First-principles data

Within HSE06 on r2SCAN+rVV10 geometries, antipolar orthorhombic (Pbca) HfO2 with La on 6.25% of the cation sites, compensating vacancies on 1.56% of the O sites and uncompensated vacancies on 3.12% of the O sites (stress-free, one quasi-random Hf30La2O61 cell) (remark: not checked against measurements) is found to have a theoretical band gap (counting any defect levels) of 1.2 eV. a bilayer of α-In2Se3-type In2Te3 (fourfold side up) on α-In2Se3-type In2Te3 (fourfold side down) in AbBcA BcAaB stacking (sites lettered from the bottom, anions in capitals) was studied in HSE06 on r2SCAN+rVV10 geometries (remark: not checked against measurements; a layer's own planes slip at some shifts, so it may keep its form only by symmetry), where its theoretical band gap equals 1.1 eV. Within DFT-r2SCAN, zinc blende GaN with Sr on 4.17% of the cation sites and Ti on 4.17% of the cation sites (stress-free, one quasi-random Ga44Sr2Ti2N48 cell) (remark: the same calculation in HSE06 missed its lab check) is found to have a theoretical band gap (counting any defect levels) of 1.5 eV. Within DFT-PBEsol, Hf$_{0.5}$Zr$_{0.5}$O$_{2}$:(Y,Ta) in the polar Pca2₁ phase, on 6.25% and 6.25% of cation sites respectively (clamped to the polar phase's (001) plane at +2% biaxial strain, in its own lowest orientation, one quasi-random Hf14Zr14Y2Ta2O64 cell) (remark: not checked against measurements) is found to have a theoretical band gap (counting any defect levels) of 3.7 eV. Within HSE06 on r2SCAN+rVV10 geometries, perovskite LaLuO3 ((111) film at -2% biaxial strain, space group P21/c) (remark: not checked against measurements; 4f levels left out) is found to have a theoretical band gap of 6.5 eV. HfO$_{2}$ with the monoclinic P21/c structure and dual cation substitution by Ca (3.12%) and Ta (6.25%) (stress-free, one quasi-random Hf29Ta2CaO64 cell) was studied in HSE06 on r2SCAN+rVV10 geometries (remark: not checked against measurements), where its theoretical band gap (counting any defect levels) equals 5.3 eV. tetragonal (P42/nmc) HfO2 with Mg on 6.25% of the cation sites and Mo on 6.25% of the cation sites (stress-free, one quasi-random Hf28Mg2Mo2O64 cell) was studied in HSE06 on r2SCAN+rVV10 geometries (remark: not checked against measurements; the tetragonal cell is distorted, and is tetragonal only on average), where its theoretical band gap (counting any defect levels) equals 3.5 eV. Within rev-vdW-DF2 with spin-orbit coupling, a bilayer of SnSSe (Se-Sn-S from the bottom) on ZrS$_{2}$ in AbC BaC stacking (sites lettered from the bottom, anions in capitals, strained to a common lattice) (remark: not checked against measurements) is found to have a theoretical band gap of 0.4 eV. polar orthorhombic (Pca21) HfO2 with Er on 6.25% of the cation sites and compensating vacancies on 1.56% of the O sites ((001) film at 0% biaxial strain, one quasi-random Hf30Er2O63 cell, lowest unconstrained path found for polarization reversal in 32 formula units) was studied in HSE06 on r2SCAN+rVV10 geometries (remark: 4f levels left out), where its theoretical band gap (at the transition state) equals 5.2 eV. Within DD-PBE0 on r2SCAN+rVV10 geometries, C-doped BaTiO$_{3}$ perovskite (1 C replacing Ti per 8 f.u.) (stress-free, space group R3m) (remark: not checked against measurements; functionals give different forms of the perovskite cell) is found to have a theoretical band gap of 4.1 eV. lanthanum-doped o-HfO$_{2}$ (Pbcn), dopant content 6.25% of cation sites, compensating oxygen-vacancy content 1.56% of oxygen sites (clamped to the polar phase's (001) plane at -2% biaxial strain, in its own lowest orientation, one quasi-random Hf30La2O63 cell) was studied in HSE06 on r2SCAN+rVV10 geometries (remark: not checked against measurements), where its theoretical band gap (counting any defect levels) equals 4.9 eV. Within HSE06 on r2SCAN+rVV10 geometries, wurtzite AlN with Mg on 12.5% of the cation sites and Ge on 12.5% of the cation sites (stress-free, one quasi-random Al36Mg6Ge6N48 cell, uniform polarization reversal through the layered hexagonal structure) is found to have a theoretical band gap (at the transition state) of 3.4 eV. non-polar orthorhombic (Pbcn) HfO2 with La on 12.5% of the cation sites and compensating vacancies on 3.12% of the O sites, with the dopants filling adjacent cation planes in turn, normal to the polar phase's b axis (stress-free, Hf28La4O62 cell) was studied in DFT-PBEsol (remark: not checked against measurements), where its theoretical band gap (counting any defect levels) equals 3.8 eV. Within HSE06 on r2SCAN+rVV10 geometries, yttrium-doped, cation-deficient ZnO, hexagonal BN-like polymorph with planarity enforced, 4.17% dopant and 2.08% compensating vacancies on cation sites (stress-free, one quasi-random Zn45Y2O48 cell) (remark: this method missed its lab check) is found to have a theoretical band gap (counting any defect levels) of 2.7 eV. tetragonal (P42/nmc) Hf0.75Zr0.25O2 with Ca on 3.12% of the cation sites and compensating vacancies on 1.56% of the O sites (stress-free, one quasi-random Hf23Zr8CaO63 cell) was studied in HSE06 on r2SCAN+rVV10 geometries (remark: not checked against measurements), where its theoretical band gap (counting any defect levels) equals 5.8 eV. zinc blende ZnO doped with Ga on 8.33% of cation sites, charge-compensated by cation vacancies on 4.17% of cation sites (stress-free, one quasi-random Zn42Ga4O48 cell) was studied in DFT-r2SCAN (remark: the same calculation in HSE06 missed its lab check), where its theoretical band gap (counting any defect levels) equals 1.0 eV.